At the DFT (PBEsol) level, Sc5LuSiSe3S2 in Cm shows a N(E) within ~0.4 eV of EF of 0.430 states/eV per atom.
According to DFT (PBEsol), AlRu4Nb2Ti in R-3m (ordered, space group R-3m, 50% unlike pairs) has a N(E) within ~0.4 eV of EF of 0.534 states/eV per atom and a relative energy vs. the R-3m ordering with 100% heteroatomic pairs of 12.25 meV/atom.
At the DFT (LDA) level, W2Sc2BC2 in P1 (+1.6% (001) biaxial strain) shows a N(E) within ~0.4 eV of EF of 0.457 states/eV per atom.
According to hybrid DFT (HSE06), Sn3ZrSe6Te2 in P3m1 (lattice fixed to that of ZrPt3Se6Te2) has a N(E) within ~0.4 eV of EF of 0.137 states/eV per atom.
According to DFT (PBEsol), Mo2NbSi3C6 in P3m1 has a N(E) within ~0.4 eV of EF of 0.413 states/eV per atom.
At the DFT (r2SCAN) level, ordered Ta0.5Nb0.5Al3 in Cmmm shows a N(E) within ~0.4 eV of EF of 0.150 states/eV per atom and an energy per atom referenced to the P4/mmm atomic arrangement of -0.215 meV/atom.
At the optB88-vdW level, RuHfGe in Pnma shows a N(E) within ~0.4 eV of EF of 0.438 states/eV per atom.
According to DFT (PBEsol), AlTiB4 in P6/mmm (-1.5% (11-20) biaxial strain) has a N(E) within ~0.4 eV of EF of 0.197 states/eV per atom, a strain energy per atom of 7.161 meV/atom and a ⟨σ∥⟩ (tension positive) of -9.081 GPa.
At the DFT (PBEsol) level, ordered Ag2Sn0.5Si0.5S3 in Cm (sheared by +3% between the [100] and [010] axes) shows a N(E) within ~0.4 eV of EF of 0.126 states/eV per atom, a strain energy per atom of 1.116 meV/atom and a shear component of the stress tensor of 0.541 GPa.
At the OFR2 level, VCsAs2Se7 in C2 (lattice fixed to that of CsVAs2S7) shows a N(E) within ~0.4 eV of EF of 0.292 states/eV per atom.
At the DFT (r2SCAN) level, NiPt5Fe6 in Immm (-1% (100) biaxial strain) shows a N(E) within ~0.4 eV of EF of 0.622 states/eV per atom, a degree of spin polarisation around EF of -56.18 %, a largest local spin magnetic moment μ_spin of 3.256 μ_B, a strain energy per atom of 1.945 meV/atom and a ⟨σ∥⟩ (tension positive) of -2.410 GPa.
At the HISS level, Fe2LiB2 in I4/mmm (lattice fixed to that of MgFe2B2) shows a N(E) within ~0.4 eV of EF of 0.271 states/eV per atom and a largest local spin magnetic moment μ_spin of 2.711 μ_B.